Simulation summary

ordered Sn0.5Ge0.5O2 in #13, +2% biaxial strain in the (001) plane, other dimensions held by SCAN → average electron effective mass 0.17 m_e